DFT results

r2SCAN gives the (211) surface of LaCu (Pnma) a vacuum work function of 2.95 eV.
r2SCAN predicts that Tb2Zr2O7 (Fd-3m) has a theoretical density of 7.01 g/cm^3 and a decomposition energy ΔEd (compound minus competing phases) of 40 meV atom⁻¹.